Computed values

Compound	Case	Theory	r(Co–Cl) for the bond formed in the first product [Å]	Mayer bond index for the Co-Cl bond formed in the first product	Hirshfeld stockholder charge on the first product's cobalt atom [e]	Distance between the newly bonded Al and N atoms in the second product [Å]	MBO of the newly formed Al–N bond in product 2	Charge on the aluminum centre in the second product by Hirshfeld partitioning [e]
the gas-phase ligand exchange Co(Me-amd)2 + AlCl3 → Co(Me-amd)Cl + Al(Me-amd)Cl2	Me-amd: N,N'-dimethylacetamidinate	ωB97X-D3(BJ)	2.15	1.01	0.39	1.90	1.46	0.46